Computed values

1. Sr2HfSnO6 (I4/m, tetragonal), Pb_Sn, 1 in 4: PBEsol substitution energy 3.01 eV
2. Fe2Co2Ni (I4mm, tetragonal), (1 0 0) face, 3.7 Å film: HSE06 (remark: doubtful: the run may have ended in a false, metastable or unconverged electronic or spin state) work function 3.78 eV
3. Ru3Pd3Al5Ga (Cmm2, orthorhombic): PET-OMAD-S (machine-learned potential) volume 13.5 Å³ per atom
4. 2H-WTe2, Sn_Te, 1 in 16: rVV10 substitution energy 1.98 eV